Computed values

formula, symmetry, case, method, remark, result
BaCrNiAs2, #119, -, PET-OMat-S (machine-learned potential), -, lowest optical phonon at the zone centre (negative if imaginary) 83.46 cm⁻¹
HfAu5Al, #123, -, SevenNet-0 (machine-learned potential), doubtful: it relaxed to a cell whose proportions differ from the given one's by over 8%, lowest optical phonon at the zone centre (negative if imaginary) 40.86 cm⁻¹
SrMgAuAg, R3m, -, PBEsol, -, lowest optical phonon at the zone centre (negative if imaginary) 79.44 cm⁻¹; resistivity from phonons at 300 K (in the basal plane) 7.787 μΩ cm; resistivity from phonons at 300 K (along c) 18.63 μΩ cm; electron-phonon coupling constant λ 0.273; electrons' mean free path at 300 K 14.21 nm
KLaS2, #166, +3% uniaxial deformation along [1-100], HSE06, -, lowest optical phonon at the zone centre (negative if imaginary) 86.54 cm⁻¹
NiAs-type BaO, #194, +1.2% uniaxial deformation along [1-100], WC, -, lowest optical phonon at the zone centre (negative if imaginary) 83.50 cm⁻¹
Ba2AlTaO6, #225, under 10 GPa, r2SCAN, -, lowest optical phonon at the zone centre (negative if imaginary) 152.6 cm⁻¹; mean lattice thermal conductivity at 300 K 14.95 W/(m K); mean lattice thermal conductivity at 300 K with a single isotope of each element 15.04 W/(m K)
hcp Ar, -, under 2 GPa, r2SCAN+D3(BJ), -, lowest optical phonon at the zone centre (negative if imaginary) 58.55 cm⁻¹
ScAgO2, P63/mmc, at 8 GPa, PET-OMAD-S (machine-learned potential), -, lowest optical phonon at the zone centre (negative if imaginary) -27.64 cm⁻¹
HfTi2S6, #162, -, optPBE-vdW, -, lowest optical phonon at the zone centre (negative if imaginary) 58.34 cm⁻¹
ScRhAu2, #123, +3% axial strain along [110] at fixed cross-section, PET-MAD-S 1.6 (machine-learned potential), -, lowest optical phonon at the zone centre (negative if imaginary) 84.86 cm⁻¹
SrAgIn, Imm2, -1.5% biaxial strain in the (001) plane, PBEsol, -, lowest optical phonon at the zone centre (negative if imaginary) 64.41 cm⁻¹
Cu3Si4, #139, -, r2SCAN, -, lowest optical phonon at the zone centre (negative if imaginary) 32.40 cm⁻¹
VRh, P2/m, +1% biaxial strain in the (001) plane, r2SCAN, -, lowest optical phonon at the zone centre (negative if imaginary) 119.6 cm⁻¹
In3AlP4, R3m, on the lattice of In3AlAs4, r2SCAN, -, lowest optical phonon at the zone centre (negative if imaginary) 49.53 cm⁻¹
RbHI2, #140, -, MACE-MPA-0 (machine-learned potential), -, lowest optical phonon at the zone centre (negative if imaginary) 22.67 cm⁻¹
Ba3FeBi2O9, #164, under 6 GPa, r2SCAN, -, lowest optical phonon at the zone centre (negative if imaginary) 87.58 cm⁻¹
Ba4Zr3PbO12, #229, +1.6% uniaxial deformation along [111], SevenNet-l3i5 (machine-learned potential), -, lowest optical phonon at the zone centre (negative if imaginary) 32.00 cm⁻¹
L12 TiPd3, -, -, MACE-MPA-0 (machine-learned potential), -, lowest optical phonon at the zone centre (negative if imaginary) 146.2 cm⁻¹
double perovskite Cs2InBiCl6, -, -, SevenNet-0+D3(BJ) (machine-learned potential), -, lowest optical phonon at the zone centre (negative if imaginary) -43.58 cm⁻¹
Ag3Sb, #59, "+2.25% biaxial strain in (010), no Poisson relaxation", PBEsol, -, lowest optical phonon at the zone centre (negative if imaginary) 45.57 cm⁻¹
Be2CdZnSe4, P3m1, -, PBEsol, -, lowest optical phonon at the zone centre (negative if imaginary) 33.00 cm⁻¹
Si5C2Ge3, Cm, -, PET-OMat-S (machine-learned potential), -, lowest optical phonon at the zone centre (negative if imaginary) 92.58 cm⁻¹
ScZr2N3, #164, -, PET-OMat-S (machine-learned potential), -, lowest optical phonon at the zone centre (negative if imaginary) 140.3 cm⁻¹
InGa3PAs3, R3m, +3% uniaxial strain along [1-100], PBEsol, -, lowest optical phonon at the zone centre (negative if imaginary) 40.33 cm⁻¹
LuMo5, #123, -0.5% uniaxial deformation along [100], r2SCAN, -, lowest optical phonon at the zone centre (negative if imaginary) 67.34 cm⁻¹
Pb5SSe3Te, #107, -0.75% uniaxial deformation along [001], PET-OMat-S (machine-learned potential), -, lowest optical phonon at the zone centre (negative if imaginary) -53.48 cm⁻¹
NbS, P-6m2, +1% biaxial strain in the (10-10) plane, SevenNet-0 (machine-learned potential), -, lowest optical phonon at the zone centre (negative if imaginary) 199.1 cm⁻¹
Mn2YBiO6, #146, lattice fixed to that of Mg2YBiO6, r2SCAN, -, lowest optical phonon at the zone centre (negative if imaginary) 107.5 cm⁻¹
BaSr3Hf4O12, #123, -, MACE-MPA-0 (machine-learned potential), -, lowest optical phonon at the zone centre (negative if imaginary) -29.97 cm⁻¹
δ-Al3Ni2, P-3m1, "-3% uniaxial strain along [11-20], other dimensions held", HISS, -, lowest optical phonon at the zone centre (negative if imaginary) 220.1 cm⁻¹
Cd2Zn3SSe4, #160, -, Stillinger-Weber (force field), -, lowest optical phonon at the zone centre (negative if imaginary) 40.57 cm⁻¹
BeIn2SnAs2P2, C2, -, HSE06, -, lowest optical phonon at the zone centre (negative if imaginary) 76.17 cm⁻¹